Computed values

At the a mean-field microkinetic model on rev-vdW-DF2 (worse than guessing on published processes) level, AB-type thermal ALD of Rh on Rh(111) (A = [RhCl(CO)2]2, B = (CH3)3CNH2) (doses: 10 Pa for 2 s then 100 Pa for 10 s, with 5 s purges) (remark: this model missed its lab check; the model has no sink for the precursor's carbon, so any that stays limits growth; no growth of Rh, with solid C favoured; that may be false, as this functional puts deposition too far uphill) shows a net Rh growth per cycle (100 °C) of 0.00 atoms/nm².